formula  case  method  remark  ETS relative to isolated DB⁰ + H2(g) + h⁺ at the Si0.75Ge0.25 VBM [eV]  final-state energy relative to the isolated neutral dangling bond, gas-phase H2 and a hole at the Si0.75Ge0.25 VBM [eV]
Si dangling bond (three Si back-bonds) near the interface of SiO2 on Si0.75Ge0.25(001) coherently strained to Si  0.8 Å into the Si0.75Ge0.25 from interface 2, total charge +1, reaction: Si-H + H in a bond of the channel → bare Si + H2  r2SCAN meta-GGA  one path at one site in one model; the same calculation in HSE06 missed its lab check  0.96  0.61